Calculated properties

We ran PBE+D3 on MgSbSe3 (space group R-3) and found that its average volume per atom is 27.1 Å³/atom.